| formula | symmetry | system | theory | result |
|---|---|---|---|---|
| Sc3ZnGa3Ge2(10-10) surface | #189 | film thickness 11.8 Å | DFT (r2SCAN) | density of states within about 0.2 eV of the Fermi energy 0.400 states/eV per atom |
| Pt4Ni(110) surface | #87 | film thickness 8.6 Å | hybrid DFT (HSE06) | density of states within about 0.2 eV of the Fermi energy 0.412 states/eV per atom; near-EF spin polarization -24.30 %; maximum local spin moment 1.506 μB |